Computed values

[r2SCAN] Ag₂BiO₄ (I4₁/a, tetragonal), metal: Ag: lower limit of the electrochemical stability window vs. Ag = 0.26 V, Ag capacity of the first reduction step = 19 mAh/g, oxidation potential vs. Ag metal = 0.31 V, Ag capacity of the first oxidation step = 110 mAh/g